Calculations on HI adsorbed on Al-terminated Al3Ti(110) precovered with 6.4 I per nm² (surface cell area 1.4 nm²) with r²SCAN+rVV10//rev-vdW-DF2 (remark: the same calculation in rev-vdW-DF2 missed its lab check on clean surfaces; an adsorbed state may be short-lived; the layer has a lower arrangement that the search missed) yield an adsorption energy penalty vs. the clean surface (positive = weaker binding) of -0.02 eV.
Calculations on the aqueous oxidation of the Si-C bond of Si(OH)2F-CH2SiH3 (a cluster model of SiC or SiCO) by H2O2 (3 further explicit waters, etchant at 1 mol/L, multistep oxidation) with ωB97M-V/SMD//B3LYP-D4 (remark: this method missed its lab check) yield an Eel(reactant complex) − Eel(separated reactants) of -42.6 kJ/mol, an electronic energy of the first transition state (Si–O bond formation with hydrogen transfer) with respect to the isolated reactants of 2.7 kJ/mol, a ΔE_elec of the intermediate (adduct) vs. separated reactants of -2.9 kJ/mol and an electronic energy ΔE of the product complex referenced to the free reactants of -355.3 kJ/mol.
With HSE06 on r²SCAN geometries, we obtain for an O atom (bonded to 1 Ga and 3 Zn at 1.88 to 2.16 Å) in a-Ga-Zn-O (cation ratio Ga:Zn = 1:1) (defect-free, melt-quenched sample 7) (remark: such values missed their lab check; a learned potential made the glass) a ¹⁷O quadrupolar coupling constant C_Q of -1.96 MHz.
Calculations on CH3CHCHC(CH3)O adsorbed on Al/Cu-terminated θ-CuAl2(101) with rev-vdW-DF2 yield a zero-point energy change on adsorption (ΔZPE) of 0.02 eV, a net Bader charge of the adsorbate of -1.35 e, an adsorption-induced work function shift Δφ for a surface area of 1.41 nm² per adsorbate of -0.31 eV and a top harmonic vibrational frequency of the adsorbed species of 3045 cm^-1.
Calculations on one Kr atom in amorphous MgAl2O4 (at one cell's lowest site, centred 1.63 Å from the nearest atom of the undisturbed glass, closest contact Kr to O 2.63 Å) with r²SCAN+rVV10 (remark: not checked against measurements; a learned potential made the glass; bonds of the glass change) yield a solution energy (relative to the free gas, negative if bound) of 2.74 eV and a zero-point energy correction to the solution energy of 0.03 eV.
Calculations on the transition state of the gas-phase oxidative addition IrCl3 + SiH2Cl2 → IrH(SiHCl2)Cl3 (triplet path, step 1 of 2) with ωB97X-D3(BJ) yield a Si-H internuclear distance for the bond broken in going from reactants to products of 1.49 Å, a MBO(Si–H) for the bond broken during the reaction of 0.88, a distance between the Ir and Si atoms that become bonded in the reaction of 2.96 Å, an iridium-silicon bond order from Mayer analysis for the bond that the reaction forms of 0.08, a distance between the Ir and H atoms that become bonded in the reaction of 2.29 Å and an iridium-hydrogen bond order from Mayer analysis for the bond that the reaction forms of 0.07.
With r²SCAN+rVV10, we obtain for the etch step *AlF2 + *O + HF(g) + H2O(g) → *AlF2-F + *O-H + H2O(g), where F is shared with Al (HF splitting its H-F bond over AlF2 and O, with H2O as the proton's relay) on amorphous Al2O3 with 7.2 F per nm² (at a site with one Al that starts bonded to F at 1.65, F at 1.72, O at 1.79 and O at 1.82 Å, 1.11 nm² cell) (remark: one patch of a glass that a learned potential made; one site of one small amorphous model; other bonds change too; the molecule first splits at other atoms; the saddle covers only a later part of the step; the surface is metastable, as it has a lower form) a ΔE_ZPE, adsorbed reactant to TS of 0.04 eV and a transition-state ZPVE relative to that of the separated reactants of 0.23 eV.
With r²SCAN+rVV10//rev-vdW-DF2, we obtain for cyclo[CCH2CH2CHCHCH2CH2CH] on Ir(111) with N precoverage 3.7 atoms nm⁻² (surface cell area 1.61 nm²) (remark: the same calculation in rev-vdW-DF2 missed its lab check on clean surfaces; the clean surface's cell may differ in width) an adsorption energy penalty vs. the clean surface (positive = weaker binding) of 0.33 eV.
Calculations on a Si dangling bond (backed by three O) with Sb in place of the Si (charge 0; 4.8 Å into the amorphous SiO2 from the interface at the Si face (0001) of 4H-SiC; nearest its centre are Sb at 0.0 Å, O at 1.9 Å and O at 1.9 Å) in a stack of SiO2 on the basal planes of 4H-SiC with PBEsol on HSE06 geometries (remark: atoms' shifts narrowly missed their lab check; one small model of the interface) yield an initial-state Si 2p core-electron binding energy shift (ΔCEBE) induced by the defect on one atom lying 3.8 Å from its centre, the lower in value of 2 classes at that radius of 0.04 eV, an initial-state Si 2p core-level shift (CLS) in binding energy due to the defect for a single atom at 3.8 Å from its centre (higher in value of 2 inequivalent sites there) of 0.12 eV, an initial-state contribution to the defect-induced O 1s binding-energy shift of an atom 3.8 Å from the defect's center of -0.06 eV and an initial-state contribution to the defect-induced Si 2p binding-energy shift of an atom 4.0 Å from the defect's center of 0.07 eV.
Calculations on N on O's site near the interface of amorphous HfO2 on amorphous In3GaZn2O8 (0.5 Å into the amorphous In3GaZn2O8 from interface 1, at a site bonded to 1 Ga + 1 Hf + 1 Zn) with HISS (remark: one site in one model; includes a wider rearrangement of the stack; not converged with the cell's size; the same calculation in HSE06 missed its lab check) yield a spacing of the (q/q−1) and (q+1/q) charge transition levels, U_eff = ε(q/q−1) − ε(q+1/q), at q = +2 of 0.14 eV and a spacing of the (q/q−1) and (q+1/q) charge transition levels, U_eff = ε(q/q−1) − ε(q+1/q), at q = +1 of -0.38 eV.
Calculations on B trapped at a vacancy of N in V2N (P-31m) (the lowest of the inequivalent N sites, B next to 6 V, including the vacancy's formation, B taken from α-rhombohedral B, removed N referred to the pure element) with RPBE on rescaled r²SCAN geometries (remark: not checked against measurements) yield an energy of solution ΔE_sol (ZPE not included) of 1.62 eV.
Calculations on a regular Ga-O bond near the interface of amorphous SiO2 on β-Ga2O3(-201) (0.0 Å into the β-Ga2O3 from interface 1, total charge 0, reaction: Ga-O + NH3 → Ga-NH2 + H-O) with HSE06 (remark: one path at one site in one model; an end point may not be fully relaxed; the path dips below its start; not checked against measurements) yield an energy of the initial state with respect to the neutral site plus free NH3 of 0.44 eV.
Calculations on the As_C–N_C center in diamond (carbon) (charge +1, spin 1/2, about Cs symmetry, nucleus: C with 4 C at 1.48 to 1.55 Å, 1.48 Å from the atom with the most spin, mean of 2 alike) with HSE06 yield an A(¹³C) principal value (smallest in magnitude) of -24.8 MHz, a ¹³C hyperfine tensor eigenvalue with the second-largest absolute value of -27.6 MHz, a largest-magnitude principal value of the ¹³C hyperfine tensor of -28.8 MHz and a core contribution to A_iso(¹³C) of 3.11 MHz.
With RPBE, we obtain for a single Ag adatom on Nb(100) (remark: the same calculation in r2SCAN+rVV10 missed its lab check on barriers) an Ed (hopping, easiest direction) of 0.390 eV.
With LDA, we obtain for ZnO (wurtzite), Na content 16.7% and In content 16.7% of cation sites (σ = 0, single SQS configuration, Zn32Na8In8O48) (remark: not checked against measurements) a lattice parameter a of 3.305 Å and a unit-cell parameter c of 5.226 Å.
With RPBE//rev-vdW-DF2, we obtain for HCHO* on p-cymene-precovered Ru(0001) (0.6 cymene/nm²) (1.59 nm² cell, cymene: p-cymene) (remark: the same calculation in rev-vdW-DF2 missed its lab check on clean surfaces) an adsorption energy E_ads (negative = bound) of -0.55 eV.
Calculations on Rh on W's site in WO3 (P21/c) with HSE06 yield a nearest-neighbour Rh–O distance, charge state -1 of 1.73 Å, a Rh displacement from the ideal lattice site, charge state -1 of 0.20 Å, a nearest-neighbour Rh–O distance, charge state -2 of 1.83 Å, a Rh displacement from the ideal lattice site, charge state -2 of 0.17 Å, a nearest-neighbour Rh–O distance, charge state -3 of 1.94 Å and a Rh displacement from the ideal lattice site, charge state -3 of 0.19 Å.
Calculations on the gas-phase reaction SnCp2 → SnCp + Cp with PBE0-D3(BJ) (remark: not checked against measurements) yield a reaction entropy change at 298 K, 1 bar of 186 J/(mol K).
With DD-r²SCAN, we obtain for a Pd_Ga center in CuAu-type InGaAs2 (alloy with ordered site occupancies, energetically preferred defect structure taken separately for each charge) (remark: the spin is unsure; not checked against measurements) a defect relaxation volume for q = 0 of -2.4 Å3, a slope of the defect formation energy versus biaxial strain in the (001) plane (tensile positive) for charge state 0 of -83 meV/%, a minimum strain derivative of the defect formation energy over orientations, uniaxial tension along [100] of the tetragonal cell, charge state 0 of -77 meV/% and a max ∂E_form/∂ε for uniaxial stress along tetragonal [100], tension positive, maximum taken over orientations, charge state q = 0 of -5 meV/%.
Calculations on the decomposition of adsorbed Al(CH3)2Cl to adsorbed Al(CH3)Cl and CH3 over Al/Ir-terminated IrAl(110) with 15.6 preadsorbed iridium atoms per square nanometer (surface cell area 1.02 nm²) with rev-vdW-DF2 (remark: further bonds break past the saddle) yield an aluminum-carbon distance in the activated complex (bond being broken) of 2.93 Å, a ν_imag of the transition state (magnitude, slab frozen) of 47 cm^-1, a net Bader charge of the adsorbate at the transition state of 0.79 e and a zero-point energy correction to the forward activation energy of 0.00 eV.
With r²SCAN+rVV10, we obtain for ClF3 adsorbed on bare wurtzite ZnO(10-10) (coverage 0.75 per nm², intact) (remark: not checked against measurements; at best metastable, as a reacted form is lower in r2SCAN+rVV10) an adsorption energy (negative if bound) of -2.15 eV.
With r²SCAN+rVV10, we obtain for a ferroelectric Pca2_1 Hf0.5Zr0.5O2(001) film sandwiched between Mo(110) electrodes under short-circuit conditions (8 cation planes, ordered alloy film, bcc Mo strained in-plane to the film, monodomain with abrupt interfaces, P from cubic fluorite, top electrode's first atomic layer swapped entirely for Pt, down-polarized (away from the top interface)) (remark: not checked against measurements) a bulk-averaged out-of-plane polar cation–anion offset Δz_bulk of 0.29 Å.
With optB88-vdW//rev-vdW-DF2, we obtain for the reaction Co(iPr-dad)2* → Co(iPr-dad)* + iPr-dad* on Si-terminated CoSi2(111) precovered with 6.1 H per nm² (1.49 nm² cell, iPr-dad: 1,4-diisopropyl-1,4-diazabutadiene) (remark: the same calculation in rev-vdW-DF2 missed its lab check on clean surfaces' barriers; a structure isn't fully relaxed; any barrier to entering the layer is left out) an Ea,app (from the gas-phase reactant) of -0.49 eV.
Calculations on a Tc_Si center in alpha-quartz silica (#154) (charge +1, spin 1, about C2 symmetry, nucleus: Tc with 4 O at 1.80 Å, part of the defect and with the most spin) with PBEsol on HSE06 geometries yield a local spin population from Voronoi analysis of 1.286 electrons.
With rev-vdW-DF2//r²SCAN+rVV10, we obtain for the etch step (*Si)2(*SiCl)SiCl + HCl(g) → (*Si)(*SiCl)SiCl2 + *SiH (HCl breaking the Si-Si back bond; doped with As; As in place of a subsurface Si, two bonds from the site) on (2×1) Si(100) with one chlorine atom chemisorbed on each atom of the surface dimers (1.18 nm² surface cell) (remark: not checked against measurements; a state is metallic, and so sensitive to the k-mesh) a ΔE_ads prior to reaction (< 0 when bound) of -0.14 eV and a reaction energy at the most favourable site found (product relative to separated reactants) of 0.15 eV.
With rev-vdW-DF2 on r²SCAN+rVV10 geometries, we obtain for the reaction Si-N + H2S → Si-SH + H-N of one molecule with one Si-N bond in amorphous SiOCN with 11 at.% H (Si40O40N18C10H14 model) (at the bond site of the lowest-energy saddle point identified) (remark: barely checked against measurements; the glass is a bond-switching model; probably about 0.2 eV too low, to judge by coupled cluster on molecules; the attacked bond doesn't fully break) an activation energy relative to the molecule's lowest-energy state next to the bond of 0.65 eV.
With RPBE on r²SCAN geometries, we obtain for Ca migration by the vacancy mechanism in HfN (Fm-3m) (on Hf's site, paired with a vacancy of Hf, rich limits set by the pure elements or spontaneous vacancies, ignoring other compounds) (remark: the same calculation in r2SCAN missed its lab check; diffusion in real samples may be far faster) a Q with thermal equilibrium vacancies (Hf-rich limit) of 5.14 eV and a Q with thermal equilibrium vacancies (N-rich limit) of 4.38 eV.
With r²SCAN, we obtain for a Zn atom (bonded to 5 O; to 4 O without the defect; 3.22 Å from the defect) at an O vacancy (charge 0; the missing O was bonded to 2 Ga and 1 Zn; nearest metals Zn at 1.5 Å, Ga at 1.9 Å, Ga at 2.4 Å, Ga at 2.9 Å and Zn at 3.2 Å) in a-Ga-Zn-O (cation ratio Ga:Zn = 1:2) (remark: such values missed their lab check; a learned potential made the glass; includes a lasting rearrangement of the glass) a C_Q (e²qQ/h) of ⁶⁷Zn of -8.7 MHz and an electric-field-gradient (EFG) asymmetry η of 0.48.
Calculations on O on P's site next to S on P's site in zinc-blende GaP (F-43m) (charge +1, spin 1/2, about Cs symmetry, nucleus: O with 3 Ga at 2.00 to 2.01 Å, part of the defect, 2.84 Å from the atom with the most spin) with HSE06 (remark: this charge is never the stable one) yield a smallest-magnitude principal value of the ¹⁷O hyperfine tensor of -125 MHz, a ¹⁷O principal hyperfine coupling constant (middle by magnitude) of -125 MHz, a principal component of A(¹⁷O) with the largest absolute value of -153 MHz and a core-polarisation term of the isotropic ¹⁷O HFCC of 5.16 MHz.
Calculations on Mo(C6H6)2 adsorbed on the clean RuO2(110) surface (molecular adsorbate, areal density 0.85 nm⁻²) with vdW-DF2 (remark: partly dissociated, with a bond stretched by over 18%; at best metastable, as a reacted form is lower in r2SCAN+rVV10) yield a shortest interfacial Mo-Ru bond, adsorbate Mo to substrate Ru of 2.56 Å.
Calculations on an In atom (bonded to 5 O at 2.08 to 2.29 Å) in a-In-Zn-O (cation ratio In:Zn = 1:2) (defect-free, melt-quenched sample 7) with r²SCAN (remark: such values missed their lab check, which had only other elements; a learned potential made the glass) yield a nuclear quadrupole interaction constant C_Q(¹¹⁵In) of 345 MHz and an electric-field-gradient (EFG) asymmetry η of 0.46.
Calculations on a Ti_i center in cubic scandia (#206) with DD-RSH-CAM (remark: a lower state may be missing; this method missed its lab check) yield a most positive stable charge state of 4 e and a lowest stable charge state q of -2 e.